Computed values

Formula, Theory, Remark, Energy change on segregation from the lowest-energy site in bulk Ir (negative if energetically favourable) [eV]
Si diffusion along the fcc Ir Σ3[1-10](111) STGB, PBEsol, the same calculation in r2SCAN missed its lab check, -0.13